DFT results

bare buckled-dimer Si(100)-p(2×2) vs a-Al2O3 (7.2 OH/nm²), initial uptake of SiH4 with no inhibitor, P_prec = 10 Pa | transition-state theory on r²SCAN+rVV10 (no better than guessing on published processes) (remark: this method missed its lab check on sticking probabilities; first steps on ideal surfaces, not a film's selectivity; one patch of a glass that a learned potential made; the slab has a lower form; this approach missed its lab check on selectivity; uptake on Al2O3 is rough) | log10 of the ratio of the uptake rate on bare Si to that on Al2O3 at 400 °C: 3.9 | log10 of the ratio of the uptake rate on bare Si to that on Al2O3 at 500 °C: 3.3 | log10 of the ratio of the uptake rate on bare Si to that on Al2O3 at 600 °C: 2.2